{"formula": "MgLu2TiO6", "sg": "R-3", "case": "(11-20) surface, 8.1 Å film", "xc": "r2SCAN+rVV10", "surface energy σ [J/m²]": 1.44}
{"formula": "FePTe (001)", "sg": "P2₁/c, #14", "case": "film thickness 13.7 Å", "xc": "r2SCAN+rVV10", "surface energy σ [J/m²]": 1.39}
{"formula": "ScPdNiGa (110)", "sg": "F4̄3m, #216", "case": "film thickness 10.9 Å", "xc": "r2SCAN-L", "remark": "doubtful: it includes the strain energy of another functional's geometry", "surface energy σ [J/m²]": 1.24}
{"formula": "ScTi₂N₃ (010)", "sg": "Immm, #71", "case": "film thickness 6.4 Å", "xc": "LDA", "remark": "doubtful: it includes the strain energy of another functional's geometry", "surface energy σ [J/m²]": 1.72}
{"formula": "Co₂PdSi₂ (100)", "sg": "P4/mbm, #127", "case": "film thickness 9.9 Å", "xc": "r2SCAN+rVV10", "remark": "doubtful: the cells may be in different spin or electronic states, so their differences needn't come from the stated change", "surface energy σ [J/m²]": 2.66}
{"formula": "CaAl₄ (100)", "sg": "I4/mmm, #139", "case": "film thickness 8.6 Å", "xc": "r2SCAN+D4", "remark": "doubtful: it includes the strain energy of another functional's geometry", "surface energy σ [J/m²]": 0.96}
{"formula": "Pd₂Ag₇ (101̄0)", "sg": "P3̄1m, #162", "case": "film thickness 12.8 Å", "xc": "r2SCAN+SOC", "remark": "doubtful: it includes the strain energy of another functional's geometry", "surface energy σ [J/m²]": 1.27}
{"formula": "Cs₂PtF₄Cl₂ (100)", "sg": "I4/mmm, #139", "case": "film thickness 7.0 Å", "xc": "HSE06", "surface energy σ [J/m²]": 0.13}